- Cs4Te3S3 (P1), (011) surface: r2SCAN+rVV10 surface energy γ 0.28 J m⁻²
- Ba6Mg23Si (Fm-3m), (100) surface: DFT-r2SCAN surface energy γ 0.55 J m⁻²